{"formula": "amorphous ternary oxide containing gallium and zinc in a mole ratio of 5 to 1", "case": "Ga atom (bonded to 5 O at 1.86 to 2.06 Å), sample 7, generated by quenching, no defect introduced", "xc": "HSE06 on r²SCAN geometries", "remark": "such values missed their lab check; a learned potential made the glass", "⁷¹Ga quadrupole coupling constant (C_Q) [MHz]": -10.4}